DFT results

H2Hf2I2SeTe (space group Pm, No. 6)
functional: PBE0-1/3
computed band gap: 3.23 eV

Ag3Ca3PSb2 (space group P-62m, No. 189)
functional: r²SCAN+rVV10
remark: doubtful: it includes the strain energy of another functional's geometry
formation energy: -0.78 eV per atom